optB88-vdW//rev-vdW-DF2 run on SiH2CH2CHCH2 adsorbed on Si-terminated PtSi(011) (axes b < a < c) (remark: the same calculation in rev-vdW-DF2 missed its lab check) finished: formation energy referenced to gas-phase CH4, SiH4 and H2 = 1.05 eV
DD-r2SCAN run on zinc-blende GaAs [F-43m], vacancy of Ga, net spin 3 μB at charge 0 and 2 μB at charge -1 (remark: the spin is unsure; the carrier changes its orbital on the way; such barriers missed their lab check, and real ones can be far lower) finished: Eb (Marcus), electron capture, q = 0 = 0.87 eV, Marcus hole-capture barrier, q = -1 = 0.00 eV
HSE06 run on α-quartz SiO2 [P3221], As on O's site, net spin 0 μB at charge +3 and 1 μB at charge +2 (remark: it has rearranged away from the named sites; an unsure charge correction; a lower state was found) finished: mass-weighted displacement ΔQ between charge states +3 and +2 = 6.14 amu^½ Å, maximum ionic displacement between the +3 and +2 charge states = 0.58 Å
r2SCAN+rVV10 run on t-phase Hf0.5Zr0.5O2 (P42/nmc) with 12.5% Yb (cation-site basis) and 3.12% compensating O vacancies (O-site basis), unstressed, disorder represented by a single Hf14Zr14Yb4O62 quasirandom cell (remark: not checked against measurements) finished: shortest pseudocubic lattice parameter = 5.099 Å, length of the middle pseudocubic axis = 5.101 Å, largest of the three pseudocubic cell lengths = 5.134 Å
scalar-relativistic CCSD(T) run on F–Mg pair (neutral atoms, isolated), lowest-energy state found, separate α and β spatial orbitals (remark: unlike r2SCAN's) finished: net unpaired electron count at an internuclear distance of 0.1 Å = 1, net unpaired electron count at an internuclear distance of 0.3 Å = 1, net unpaired electron count at an internuclear distance of 0.35 Å = 1, net unpaired electron count at an internuclear distance of 0.4 Å = 1
r2SCAN run on Ta4N5 [I4/m, tetragonal], copper hopping between interstitial positions finished: Bader charge on Cu at the saddle point = 0.68 e, Cu magnetic moment at the saddle point = 0.0 μ_B, defect relaxation volume in the saddle-point configuration = 14.0 Å^3, d_min(Cu-N) at the TS = 1.89 Å
PBEsol run on baddeleyite-type hafnium(IV) oxide, fluorine at the oxygen position, +1 charged defect at the triply coordinated oxygen position finished: on-site spring constant k_min of fluorine in the most compliant direction = 3.0 eV/Å², intermediate principal value of the onsite force-constant tensor Φii of the fluorine atom = 8.4 eV/Å², largest eigenvalue of the on-site force-constant matrix of F = 15.3 eV/Å²
HSE06-D3(BJ)//r2SCAN+rVV10 run on m-ZrO2(-111) hydroxylated with 4.5 bridging OH nm⁻², reaction O-[C3H9Si]* + HfCl4 → O-HfCl3* + [C3H9Si]Cl at a full inhibitor layer of (dimethylamino)trimethylsilane (bound by SiMe3(NMe2) + H* → SiC3H9* + C2H7N; 3.0 per nm²), 1.33 nm² periodic slab model (remark: not checked against measurements) finished: ΔE_rxn (separated reactants → adsorbed products) = -1.03 eV, ΔE_rxn (separated reactants → separated products) = -1.20 eV
PBE0-D3(BJ) on r2SCAN+rVV10 geometries run on Ta2O5 (amorphous), one He atom, closest guest–host pair He···O at 2.04 Å, in one cell's bottleneck, bounded by a ring of 6 Ta plus 6 O and centred 1.83 Å from the nearest atom of the glass without the guest (remark: not checked against measurements; a learned potential made the glass) finished: permeation activation energy EP (maximum along the most favorable pathway through the glass, measured from the free gas) = 0.97 eV, migration energy Em (deepest site to the peak of the lowest-barrier path across the glass) = 1.04 eV
r2SCAN run on the C54 TiSi2(001) / 4 atomic planes of bcc W(110) / C54 TiSi2(001) junction, listed from the bottom up, matched at 4:11:4 surface cells, strained by up to 2.2%, each crystal's close-packed rows turned from the last one's by 13° then 13°, with a the shortest axis and c the longest (remark: an idealized interface) finished: interlayer spacing (between the lower TiSi2 and the W) = 2.25 Å, closest Si–W contact between the tungsten layer and the TiSi2 below it = 2.46 Å, closest Ti–W contact between the tungsten layer and the TiSi2 below it = 2.57 Å
ωB97M-V//ωB97X-D3(BJ) run on fragmentation of gaseous Al(OAc)2 into Al(OAc) and OAc⁻ upon electron capture (remark: not checked against measurements) finished: thermochemical threshold at 0 K = 0.49 eV
r2SCAN run on HfO2:Y (Pca2₁, 6.25% cation-site substitution, 1.56% of O sites vacant for charge balance), ε_biax = 0%, (001) film, one Hf30Y2O63 SQS, monodomain, axes: 1 long, 3 along P (P = 0 in fluorite) (remark: not checked against measurements) finished: effective piezoelectric coefficient d33,f of a clamped film along the film normal = -3.08 pm/V
r2SCAN run on monoclinic gallium sesquioxide, nitrogen at the oxygen position, 3-coordinate O site, mean O–Ga bond length 1.87 Å, spin-only moments 0 μB (charge +1) and 1 μB (charge 0) finished: mass-weighted displacement ΔQ between charge states +1 and 0 = 4.09 amu^½ Å, maximum ionic displacement between the +1 and 0 charge states = 0.57 Å
rev-vdW-DF2 run on the reaction SiH4* → SiH3* + H* on Cu(111) (remark: this method missed its lab check) finished: Ea from the adsorbed reactant = 0.03 eV, transition-state energy referenced to the vapour-phase reactant = -0.25 eV
RPBE//rev-vdW-DF2 run on cleavage of oxygen from surface-bound WOI, with WI and O both staying adsorbed, on tetragonal WSi2(112) terminated by silicon (remark: the saddle has no imaginary mode on a rigid slab; the barrier may be too low, as DFT didn't follow the whole path) finished: Ea from the adsorbed reactant = 1.19 eV
ωB97M-V//ωB97X-D3(BJ) run on gas-phase dissociation PCl2(SMe)⁺ → PCl(SMe)⁺ + Cl (remark: not checked against measurements) finished: fragmentation energy at 0 K = 1.82 eV
HISS run on V_Si near the interface of SiO2 on the polar faces of 4H-SiC, 0.7 Å into the 4H-SiC from interface 1, the Si face, (0001), of 4H-SiC against SiO2, at a site bonded to 3 C + 1 O (remark: one site in one model; the defect moves or rebonds away from this site; includes a wider rearrangement of the stack; its rebonding leaves an atom further out short of a bond; not converged with the cell's size; a broken-symmetry spin state; the same calculation in HSE06 missed its lab check) finished: defect effective U parameter centered on charge state -1 = 0.15 eV
optB88-vdW//rev-vdW-DF2 run on CH3NC(CH3)NCH2 adsorbed on the Al/Rh termination of RhAl(110) (remark: the same calculation in rev-vdW-DF2 missed its lab check) finished: chemisorption or physisorption energy (negative if bound) = -2.60 eV, formation energy referenced to gas-phase CH4, NH3 and H2 = 3.43 eV
HSE06 run on cubic boron monoarsenide [F-43m, cubic], lanthanum at the boron position, using elemental reference phases for the atomic chemical potentials (remark: not converged with the cell's size; a hybrid suits this metal reservoir poorly; not checked against measurements) finished: formation energy with the Fermi level at midgap = 5.19 eV, preferred defect charge q with the electron chemical potential at mid-gap = 0.00 e, formation energy in the +1 charge state with the Fermi level at the valence band maximum = 4.82 eV, formation energy in the 0 charge state with the Fermi level at the valence band maximum = 5.19 eV
ωB97M-V//ωB97X-D3(BJ) run on formation of SbS⁺ by gas-phase elimination of atomic S from the rearranged molecular ion SbS2⁺ (remark: not checked against measurements) finished: fragmentation energy at 0 K = 2.81 eV
B2GP-PLYP-D3(BJ)//ωB97X-D3(BJ) run on reaction SiF3Cl(g) + e⁻ → SiF2Cl⁺(g) + F(g) + 2e⁻ (remark: not checked against measurements) finished: thermochemical threshold at 0 K = 15.37 eV
PBE0-D3(BJ) run on gas-phase reaction Y(iPr-fmd)3 + NH3 → Y(NH2)(iPr-fmd)2 + HiPr-fmd, iPr-fmd: N,N'-diisopropylformamidinato (remark: not checked against measurements) finished: ΔH(298 K) of reaction = 120.8 kJ/mol, molar reaction entropy Δ_rS_m at 298 K and 1 bar = 94 J/(mol K)
r2SCAN run on a-InGaZnO4, O atom (bonded to 4 Zn; 2.78 Å from the defect) at an O vacancy holding one H (charge -1; as H on metal; the missing O was bonded to 1 In, 1 Ga and 1 Zn; nearest metals Ga at 1.4 Å, In at 1.7 Å, Zn at 2.2 Å, Zn at 3.3 Å and In at 3.5 Å) (remark: not checked against measurements; a learned potential made the glass; metals trap two of the electrons, and in HSE06 such forms are almost never as stable as charge +1; without the cell's charged background, about 0.2 eV higher per unit of positive charge; with the core hole its sign may differ) finished: initial-state O 1s core-level shift (CLS) from the mean O binding energy in the defect-free film = 0.19 eV, O 1s BE shift (initial state only, same atom, defective minus pristine) = 0.00 eV
ωB97M-V//r2SCAN+rVV10 run on a-GaF3, reaction Ga* + 3 F* + 3 Sn(acac)2(g) → Ga vacancy + Ga(acac)3(g) + 3 SnF(acac)(g) at a top Ga atom (originally bonded to 5 F), in-plane supercell area: 1.39 nm2 (remark: r2SCAN+rVV10 missed its lab check on which materials etch; one site of one small amorphous model) finished: net reaction energy per atom removed = 1.17 eV